DFT results

| crystal | space group | case | theory | remark | result |
|---|---|---|---|---|---|
| GaZr4B | P4/mcc, tetragonal | at 2.5 gigapascals | optPBE-vdW | - | density of states within about 0.4 eV of the Fermi level 1.075 states/eV per atom |
| TaHfTeSSe2 | C2/m, monoclinic | +1.6% biaxial (010) strain at constant perpendicular cell length | r²SCAN+D3(BJ) | - | density of states within about 0.4 eV of the Fermi level 0.373 states/eV per atom; energy relative to the unstrained cell 3.013 meV/atom; mean in-plane stress, positive in tension 1.278 GPa |
| BaCuMnTe3 | P21/m | on the lattice of BaCuMnSe3 | DFT-PBEsol | - | density of states within about 0.4 eV of the Fermi level 0.613 states/eV per atom; spin polarisation near the Fermi level -52.77 %; largest spin moment on one atom 1.945 μB |
| WMoNb2Se8 | Pm, monoclinic | under biaxial strain of +1% in the (001) plane | rev-vdW-DF2 | - | density of states within about 0.4 eV of the Fermi level 0.424 states/eV per atom; energy relative to the unstrained cell 2.266 meV/atom; mean in-plane stress, positive in tension 1.909 GPa |
| NiSi2P3 | Cm, monoclinic | Cm configuration | r²SCAN+rVV10 | - | density of states within about 0.4 eV of the Fermi level 0.288 states/eV per atom |
| W3TaS5Te3 | P3m1, trigonal | -2.25% biaxial (0001) strain at constant perpendicular cell length | HSE06+D3(BJ) | - | density of states within about 0.4 eV of the Fermi level 0.170 states/eV per atom |
| Ti4ZrSe10 | P-3m1, trigonal | at 1 gigapascals | DFT (LDA) | - | density of states within about 0.4 eV of the Fermi level 0.385 states/eV per atom |
| VNb2Pt2S10 | P-3m1 | - | rev-vdW-DF2 | - | density of states within about 0.4 eV of the Fermi level 0.416 states/eV per atom; spin polarisation near the Fermi level 25.59 %; largest spin moment on one atom 1.091 μB |
| Zn3Mg4Se5Te2 | R3m, rhombohedral | - | DFT-PBEsol | - | density of states within about 0.4 eV of the Fermi level 0.127 states/eV per atom |
| Os3O6Br5Cl | Fmm2, orthorhombic | ε = +2% along [100], all other strain components zero | rev-vdW-DF2 | - | density of states within about 0.4 eV of the Fermi level 0.706 states/eV per atom; energy relative to the unstrained cell 5.319 meV/atom; uniaxial stress, positive in tension 4.213 GPa |
| Mg3Y3Hg3TlIn2 | Imm2 | +1.5% shear strain between [010] and [001] | DFT-r2SCAN | - | density of states within about 0.4 eV of the Fermi level 0.307 states/eV per atom; energy relative to the unstrained cell 0.338 meV/atom; shear stress 0.326 GPa |
| SnTi8GeN4O2 | Imm2, orthorhombic | -3.6% biaxial (001) strain at constant perpendicular cell length | DFT-HSE06 | - | density of states within about 0.4 eV of the Fermi level 0.371 states/eV per atom |
| MoW2Ta3 | Cmmm, orthorhombic | - | optB88-vdW | - | density of states within about 0.4 eV of the Fermi level 0.710 states/eV per atom |
| Mn2Ir5Rh5 | Pmmm | - | DFT-PBEsol | - | density of states within about 0.4 eV of the Fermi level 1.033 states/eV per atom; spin polarisation near the Fermi level 22.44 %; largest spin moment on one atom 2.535 μB |
| NbWO4 | I41md, tetragonal | in the WVO4 lattice | DFT-HSE06 | - | density of states within about 0.4 eV of the Fermi level 0.223 states/eV per atom |
| Ni4TiZrHfAs3P | Pm, monoclinic | under biaxial strain of +1% in the (001) plane | DFT-r2SCAN | doubtful: the average over energy may be far from the value at the Fermi level itself, and can even change the other way | density of states within about 0.4 eV of the Fermi level 0.374 states/eV per atom |
| C8H6N2O2Te4 | P-1, triclinic | at 2 gigapascals | rVV10 | - | density of states within about 0.4 eV of the Fermi level 0.082 states/eV per atom |
| Bi6Sn3Ce2La | C2/m, monoclinic | +2% [010] uniaxial strain | DFT-PBEsol | - | density of states within about 0.4 eV of the Fermi level 1.685 states/eV per atom; energy relative to the unstrained cell 1.956 meV/atom; uniaxial stress, positive in tension 1.105 GPa |
| PtCr2WC | P4/mmm, tetragonal | under biaxial strain of +0.5% in the (001) plane | r²SCAN+rVV10 | - | density of states within about 0.4 eV of the Fermi level 0.675 states/eV per atom; largest spin moment on one atom 1.877 μB; energy relative to the unstrained cell 1.053 meV/atom; mean in-plane stress, positive in tension 2.593 GPa |
| Zn2Cu2Mg3P4 | P-3m1, trigonal | -2.4% [11-20] uniaxial strain | MVS | - | density of states within about 0.4 eV of the Fermi level 0.042 states/eV per atom |
| MnTi7Ta4Hf4 | P-43m, cubic | - | r²SCAN+SOC | - | density of states within about 0.4 eV of the Fermi level 1.424 states/eV per atom |
| Lu2Br5 | P21/m, monoclinic | -1.5% [010] uniaxial strain | r²SCAN+SOC | doubtful: the average over energy may be far from the value at the Fermi level itself, and can even change the other way | density of states within about 0.4 eV of the Fermi level 0.358 states/eV per atom |
| NbSi2C3 | P3m1, trigonal | at 6 gigapascals | revTPSS | - | density of states within about 0.4 eV of the Fermi level 0.231 states/eV per atom |
| Ti5Ge3Se | P63/mcm, hexagonal | - | DFT-PBEsol | - | density of states within about 0.4 eV of the Fermi level 0.582 states/eV per atom |
| LaYRh2In4 | C2/m | - | DFT-HSE06 | - | density of states within about 0.4 eV of the Fermi level 0.386 states/eV per atom |
| GaBN2 | P-6m2, hexagonal | - | DFT (LDA) | - | density of states within about 0.4 eV of the Fermi level 0.064 states/eV per atom |
| Rh6CoNiAl8 | I4/mmm | +1.5% biaxial strain in the (001) plane | r²SCAN+rVV10 | - | density of states within about 0.4 eV of the Fermi level 0.354 states/eV per atom; energy relative to the unstrained cell 6.719 meV/atom; mean in-plane stress, positive in tension 5.551 GPa |
| CrHf3Ta2N6 | C2/m, monoclinic | - | DFT-r2SCAN | - | density of states within about 0.4 eV of the Fermi level 0.349 states/eV per atom |
| NbTaN2 | Pmm2, orthorhombic | Pmm2 ordering, 33% unlike pairs | DFT-PBEsol | - | density of states within about 0.4 eV of the Fermi level 0.137 states/eV per atom; energy relative to the Pmm2 order with 25% unlike pairs -0.637 meV/atom |
| In2CrSe2S2 | Imma, orthorhombic | ferromagnetically ordered | DFT-PBEsol | - | density of states within about 0.4 eV of the Fermi level 0.343 states/eV per atom; spin polarisation near the Fermi level -8.46 %; largest spin moment on one atom 2.824 μB |
| GaB5P6 | P3m1, trigonal | under biaxial strain of +1.5% in the (10-10) plane | DFT-r2SCAN | - | density of states within about 0.4 eV of the Fermi level 0.070 states/eV per atom; energy relative to the unstrained cell 6.312 meV/atom; mean in-plane stress, positive in tension 5.357 GPa |
| YCaSe2 | Imma, orthorhombic | - | DFT-PBEsol | - | density of states within about 0.4 eV of the Fermi level 0.316 states/eV per atom; energy relative to the P4/mmm order -1.583 meV/atom |